| formula | space group | case | theory | remark | result |
|---|---|---|---|---|---|
| ZnCuTi6 | P4/mmm, #123 | Ag substitutional on Cu, 1/4 substitution | r2SCAN+SOC | - | electronic DOS in a window of about ±0.4 eV centered on the Fermi energy 1.255 states/eV per atom |
| Ga2BP3 (11-20) surface | P3m1, #156 | 7.3 Å slab | r2SCAN | - | computed E_g (direct) 1.288 eV |
| AlGa4Rh | I4/mcm, #140 | - | PBEsol | - | electronic DOS in a window of about ±0.4 eV centered on the Fermi energy 0.385 states/eV per atom |
| CuSr2O2Cl | R-3m, #166 | F substitutional on O, 1/8 substitution | HISS | doubtful | computed max. energy gap near E_F 1.886 eV |